According to harmonic transition-state theory on RPBE//rev-vdW-DF2, *Co(CH$_2$CHCH$_2$) → *Co(CH$_2$CHCH) + *H on the Al/Co-terminated CoAl(110) facet has a log10 of the backward rate constant in s⁻¹ (300 °C, per site at unit coverages) of 9.8. At the harmonic transition-state theory on RPBE//rev-vdW-DF2 level, the reaction Pt(MeCp)(CH3)2* → Pt(CH3)2* + (MeCp)* on Si-terminated PtSi(011) (axes b < a < c) (remark: a pose with a barely broken bond is lower; the barrier may be far too high, as the path may not begin at the reactant's lowest pose) shows a log10 of the backward rate constant in s⁻¹ (300 °C, per site at unit coverages) of -1.4. At the harmonic transition-state theory on RPBE//rev-vdW-DF2 level, CO$_2$* → CO* + O* on the Si-terminated NbSi$_2$(10$\bar{1}$2) surface (remark: the surface itself rearranges) shows a log10 of the backward rate constant in s⁻¹ (300 °C, per site at unit coverages) of -4.1. At the harmonic transition-state theory on rev-vdW-DF2 level, SiHBr* → SiH* + Br* on the Si-terminated TaSi$_2$(10$\bar{1}$2) surface (remark: this method missed its lab check on barriers) shows a log10 of the backward rate constant in s⁻¹ (300 °C, per site at unit coverages) of 4.5. At the harmonic transition-state theory on RPBE//rev-vdW-DF2 level, the reaction Ti(N(CH3)2)2* + H* → Ti(N(CH3)2)* + HN(CH3)2* on Al-terminated Al3Ti(110) (remark: the program warned about an electronic state; the saddle is only one stage's, and another may be higher; DFT didn't follow the whole path) shows a log10 of the backward rate constant in s⁻¹ (300 °C, per site at unit coverages) of 8.6. According to harmonic transition-state theory on RPBE//rev-vdW-DF2, Al(CH$_3$)$_2$Cl* + TaCl$_5$* → Al(CH$_3$)$_2$Cl$_2$* + TaCl$_4$* on Al$_3$Ta(110) (Al termination) (remark: the program warned about an electronic state; further bonds break past the saddle) has a log10 of the backward rate constant in s⁻¹ (300 °C, per site at unit coverages) of -3.6. At the harmonic transition-state theory on RPBE//rev-vdW-DF2 level, CH$_3$NH$_2$* → CH$_3$NH* + H* on the Sc/Si-terminated ScSi(010) surface (lattice constants c < a < b) shows a log10 of the backward rate constant in s⁻¹ (300 °C, per site at unit coverages) of -2.0 and a log10 of the reaction probability per collision from the gas (300 °C) of -7.3. According to harmonic transition-state theory on rev-vdW-DF2, dissociation of H from adsorbed SiH$_3$OC(CH$_3$)(CHC(CH$_3$)(O)), leaving SiH$_2$OC(CH$_3$)(CHC(CH$_3$)(O))* with H* also adsorbed, at Ni(111) (remark: this method missed its lab check on barriers; it probably has a faster way to split; no saddle was found on the path; further bonds break past the saddle) has a log10 of the backward rate constant in s⁻¹ (300 °C, per site at unit coverages) of -6.1 and a log10 of the reaction probability per collision from the gas (300 °C) of 0.0. According to harmonic transition-state theory on RPBE//rev-vdW-DF2, the surface reaction Ti(N(CH$_3$)$_2$)(ads) → Ti(ads) + N(CH$_3$)$_2$(ads) on Ti$_5$Si$_3$(0001), Si/Ti-terminated (remark: its magnetic state may differ from rev-vdW-DF2's; the program warned about an electronic state) has a log10 of the backward rate constant in s⁻¹ (300 °C, per site at unit coverages) of 9.4. At the harmonic transition-state theory on RPBE//rev-vdW-DF2 level, the reaction SiH3I* → SiH2I* + H* on Si-terminated tetragonal WSi2(112) (remark: DFT didn't follow the whole path) shows a log10 of the backward rate constant in s⁻¹ (300 °C, per site at unit coverages) of -0.1 and a log10 of the reaction probability per collision from the gas (300 °C) of -7.3. According to harmonic transition-state theory on optB88-vdW//rev-vdW-DF2, the reaction C2* → 2 C* on Si-terminated HfSi(210) (axes b < c < a) (remark: the same calculation in rev-vdW-DF2 missed its lab check on barriers; the surface itself rearranges; the saddle has no imaginary mode on a rigid slab; a lower minimum than the products' lies just after the saddle) has a log10 of the backward rate constant in s⁻¹ (300 °C, per site at unit coverages) of 10.1. At the harmonic transition-state theory on RPBE//rev-vdW-DF2 level, loss of one Cl atom from adsorbed SiBrCl$_3$ to the surface, forming SiBrCl$_2$* and Cl*, on Si-terminated TiSi$_2$ (C54) (111) shows a log10 of the backward rate constant in s⁻¹ (300 °C, per site at unit coverages) of 1.9 and a log10 of the reaction probability per collision from the gas (300 °C) of -14.1.